First-principles data

* NbMo5 in P4/mmm, No. 123: r²SCAN density 9.911 g/cm³, mean distance to the nearest neighbour 2.738 Å, lattice constant a 3.172 Å, lattice constant c 9.538 Å, mean distance from the Nb site to its 8 nearest neighbours 2.779 Å
* Sr2Sn in Fm-3m, No. 225: DFT-LDA formation energy -0.64 eV/atom
* LiO2Cl in Cmcm, No. 63, at 3 GPa: r2SCAN+D3(BJ) (remark: without LO-TO splitting) highest zone-center phonon 860 cm-1
* CdPb3S3Se in Pmmm, No. 47: PET-OMAD-S (machine-learned potential) (remark: without LO-TO splitting) highest zone-center phonon 200 cm-1
* Ta3W2 in I4/mmm, No. 139: GGA-PBEsol formation energy -0.09 eV/atom
* RuCuGa2 in P4/mmm, No. 123, on the lattice of RuIrGa2: GGA-PBEsol resistivity times mean free path, ρλ (in the basal plane) 8.376 10⁻¹⁶ Ω m², resistivity times mean free path, ρλ (along c) 12.25 10⁻¹⁶ Ω m²
* Ag2ZnSiSe3S in Pmn2_1, No. 31: r²SCAN formation energy -0.50 eV/atom
* Pt2Pd2Mg in Immm, on the lattice of Pt2Pd2Zn: rev-vdW-DF2 calculated band gap 0.00 eV
* Hf2SnVO8 in Cmm2, No. 35: GGA-PBEsol formation energy -2.73 eV/atom
* HfWSe4 in C2/m: OFR2 (remark: doubtful: it includes the strain energy of another functional's geometry) formation energy -0.82 eV/atom
* MnRe2FeB4 in Pm, No. 6: GGA-PBEsol magnetic moment 0.37 μB/atom
* IrO2 in Pa-3: r²SCAN density of states within about 0.4 eV of the Fermi level 0.616 states/eV per atom